Calculated properties

According to r2SCAN, a (110) slab of KHfO$_3$ (space group C2/c) (film thickness 7.7 Å) has a surface energy σ of 0.4 J m-2.

According to PBEsol, a (100) slab of LaRhPtAl$_2$ (space group P4/nmm) (film thickness 6.5 Å) has a surface energy σ of 1.5 J m-2.

At the HSE06 level, the (101) surface of Lu2BiO2 (space group I4/mmm) (7.2 Å film) (remark: doubtful: it includes the strain energy of another functional's geometry) shows a surface energy σ of 1.0 J m-2.

At the MACE-MPA-0 (machine-learned potential) level, a (010) slab of Hf$_2$S$_3$ (space group C2/m) (film thickness 21.2 Å) shows a surface energy σ of 0.5 J m-2.

According to HSE12, the (101) surface of Al8Si (space group I4/mmm) (14.4 Å film) (remark: doubtful: it includes the strain energy of another functional's geometry) has a surface energy σ of 1.1 J m-2.

According to WC, a (101) slab of Ir$_8$Pt (space group I4/mmm) (film thickness 13.9 Å) (remark: doubtful: it includes the strain energy of another functional's geometry) has a surface energy σ of 3.2 J m-2.

According to HSE06, a (110) slab of tetragonal MgF$_2$ (film thickness 9.8 Å) has a surface energy σ of 0.7 J m-2.

According to LDA, the (11-20) surface of BaIrNiCu (space group R3m) (8.4 Å film) (remark: doubtful: it includes the strain energy of another functional's geometry) has a surface energy σ of 1.6 J m-2.

At the r2SCAN level, a (10-10) slab of Nb$_2$Ru (space group P-3m1) (film thickness 7.8 Å) shows a surface energy σ of 2.7 J m-2.

At the PBEsol level, a (100) slab of Hf$_2$In$_4$Ga (space group P4/mbm) (film thickness 15.0 Å) shows a surface energy σ of 1.5 J m-2.

According to r2SCAN, a (010) slab of FePt$_3$Cu$_2$ (space group Cmmm) (film thickness 5.8 Å) has a surface energy σ of 2.1 J m-2.

According to SevenNet-0 (machine-learned potential), a (001) slab of Y$_2$Hf$_2$N$_3$ (space group C2/m) (film thickness 10.9 Å) has a surface energy σ of 0.9 J m-2.

According to vdW-DF2, a (110) slab of BaPt$_2$Sb$_2$ (space group C2/m) (film thickness 19.1 Å) (remark: doubtful: it includes the strain energy of another functional's geometry) has a surface energy σ of 0.4 J m-2.

According to HSE06, a (100) slab of InGaBSb$_3$ (space group Imm2) (film thickness 4.1 Å) (remark: doubtful: it includes the strain energy of another functional's geometry) has a surface energy σ of 0.4 J m-2.

According to LDA, the (001) surface of Sc2SiSe (space group Cmcm) (7.4 Å film) (remark: doubtful: it includes the strain energy of another functional's geometry) has a surface energy σ of 1.5 J m-2.

At the MACE-MPA-0 (machine-learned potential) level, the (100) surface of PtCu3 (space group I4/mmm) (7.4 Å film) shows a surface energy σ of 1.5 J m-2.

According to HSE06, a (001) slab of LaPdSn$_2$ (space group Cmcm) (film thickness 9.3 Å) (remark: doubtful: it includes the strain energy of another functional's geometry) has a surface energy σ of 0.9 J m-2.

At the r2SCAN+SOC level, the (100) surface of AlSnS2 (space group I4/mcm) (11.7 Å film) shows a surface energy σ of 0.1 J m-2.

At the LDA level, the (110) surface of MgPd2Sb (space group Fm-3m) (6.8 Å film) (remark: doubtful: it includes the strain energy of another functional's geometry) shows a surface energy σ of 1.0 J m-2.

At the HSE06 level, a (101) slab of Ru$_4$FeIr$_4$ (space group I4/mmm) (film thickness 10.2 Å) (remark: doubtful: it includes the strain energy of another functional's geometry) shows a surface energy σ of 3.2 J m-2.

At the PBEsol level, a (010) slab of laurionite-type BaHOCl (film thickness 9.5 Å) shows a surface energy σ of 0.3 J m-2.

At the PBEsol level, a (100) slab of CuInS$_2$ (space group Pnma) (film thickness 19.2 Å) shows a surface energy σ of 0.4 J m-2.

According to r2SCAN+SOC, a (11-20) slab of TiNb$_3$CN$_3$ (space group R3m) (film thickness 6.2 Å) (remark: doubtful: it includes the strain energy of another functional's geometry) has a surface energy σ of 2.7 J m-2.

According to r2SCAN, a (110) slab of Ca$_2$YAg (space group P4mm) (film thickness 7.7 Å) has a surface energy σ of 0.7 J m-2.